We ran DFT (PBEsol) on a (100)-oriented slab of InPd₂Y₂ (about 8 Å thick, with Pt for the outermost Pd) and found that its work function is 3.23 eV.
When a (11-20)-oriented surface of BiCa₂S (R-3m, #166) (4.0 Å film) is calculated with optPBE-vdW, the work function is 3.25 eV.
We ran rev-vdW-DF2 on a 2D sheet of Ge₆InTe₈ (R-3, #148) (2 layers) and found that its work function is 5.24 eV.
When a (100)-oriented surface of Ag₃MnSe₄ (I-42m, #121) (8.8 Å film) is calculated with r2SCAN+rVV10, the work function is 5.66 eV.
When a (100)-oriented surface of AlLa₃O (Cmcm, #63) (7.6 Å film) is calculated with r2SCAN meta-GGA, the work function is 2.21 eV.
We ran DFT (PBEsol) on a (010)-oriented surface of MoNi₂Ru₃ (Amm2, #38) (5.3 Å film) and found that its work function is 4.49 eV.
We ran DFT (PBEsol) on a (010)-oriented surface of AsCrPd (Pnma, #62) (7.5 Å film) and found that its work function is 4.67 eV.
When a (101)-oriented surface of CaLa₂O₂ (I4/mmm, #139) (12.0 Å film) is calculated with r2SCAN meta-GGA, the work function is 2.08 eV.
When a (110)-oriented surface of BC₃Sc₃ (P4/mmm, #123) (9.3 Å film) is calculated with DFT-LDA, the work function is 4.13 eV.
We ran r2SCAN meta-GGA on a (110)-oriented surface of AlCuNi₂ (Pmmm, #47) (6.2 Å film) and found that its work function is 4.89 eV.
We ran r2SCAN+D3(BJ) on a (110)-oriented surface of Hf₄N₅Ti (I4/m, #87) (19.9 Å film) and found that its work function is 2.76 eV.
We ran r2SCAN+rVV10 on a (0001)-oriented surface of InPt₃ (P6₃/mmc, #194) (9.2 Å film) and found that its work function is 5.22 eV.
When a (100)-oriented surface of MnPt₂Sc (I4/mmm, #139) (8.2 Å film) is calculated with r2SCAN meta-GGA, the work function is 4.14 eV.
We ran WC on a (001)-oriented surface of AlY₂ (Pnma, #62) (18.7 Å film) and found that its work function is 3.38 eV.
When a (010)-oriented surface of FeLa₂RuSi₄ (Amm2, #38) (6.3 Å film) is calculated with DFT (PBEsol), the work function is 3.82 eV.
We ran r2SCAN meta-GGA on a (100)-oriented slab of Ni₅Pt₄ (about 8 Å thick ({110} on the underlying cubic axes)) and found that its work function is 4.66 eV.
We ran HSE06 hybrid DFT on the (101) surface of AgCu5Zn4 (P4/mmm) (5.7 Å film) and found that its work function is 4.11 eV.
We ran HSE06 hybrid DFT on a (311)-oriented surface of L12 Pd₃Ti (7.0 Å film) and found that its work function is 4.36 eV.
We ran HSE12s on a (001)-oriented slab of Ba₂Sr₂Zn (about 13 Å thick (on the ordered crystal's own axes), with Ca for the outermost Sr) and found that its work function is 2.76 eV.
We ran HSE06 hybrid DFT on the (110) surface of Fe5CoNi4 (P4/mmm) (3.5 Å film) and found that its work function is 4.29 eV.
When a (10-10)-oriented surface of CoIrLa₆ (R-3, #148) (7.8 Å film) is calculated with HISS, the work function is 2.68 eV.
When a (110)-oriented surface of Al₅CoNi₂Ru₂ (P4/mmm, #123) (8.3 Å film) is calculated with HSE06 hybrid DFT (remark: doubtful), the work function is 4.92 eV.
We ran DFT-LDA on the (010) surface of In5P2Sb3 (Immm) (5.8 Å film) and found that its work function is 4.98 eV.
We ran r2SCAN meta-GGA on the (010) surface of CN (Pnnm) (15.8 Å film) (remark: doubtful) and found that its work function is 4.33 eV.
When a (100)-oriented surface of Cl₂Cs₂F₄Rh (I4/mmm, #139) (10.4 Å film) is calculated with DFT (PBEsol), the work function is 6.19 eV.
When a (110)-oriented surface of Al₃CuRu (I4mm, #107) (8.8 Å film) is calculated with r2SCAN meta-GGA, the work function is 4.48 eV.
When a (100)-oriented surface of As₂Ga₂In₃Sb₃ (I-4m2, #119) (6.6 Å film) is calculated with DFT (PBEsol) (remark: doubtful), the work function is 4.55 eV.
We ran HISS on the (110) surface of TaIrZn2 (F-43m) (6.5 Å film) (remark: doubtful) and found that its work function is 4.70 eV.
When a (10-10)-oriented surface of Ca₄SnZn₃ (R-3m, #166) (7.5 Å film) is calculated with HISS, the work function is 3.04 eV.
When a (100)-oriented surface of Al₂AuGaLa (Imm2, #44) (8.6 Å film) is calculated with r2SCAN meta-GGA, the work function is 4.04 eV.
When a (100)-oriented surface of Ir₄Ru₅ (I4/mmm, #139) (12.1 Å film) is calculated with DFT (PBEsol), the work function is 4.60 eV.
When a (100)-oriented surface of Au₂BaMgZn (I-4m2, #119) (4.3 Å film) is calculated with r2SCAN meta-GGA, the work function is 2.80 eV.